Simulation summary

compound & symmetry & system & functional & result \\
\hline
SrAgI$_{5}$Br & No. 1 & - & PET-OMAD-S (machine-learned potential) & volume 40.2 Å³/atom \\
rock-salt strontium oxide & No. 225 & shear strain of +2.4% between the [001] and [110] directions & WC & energy relative to the unstrained cell 1.653 meV/atom; shear stress 1.316 GPa \\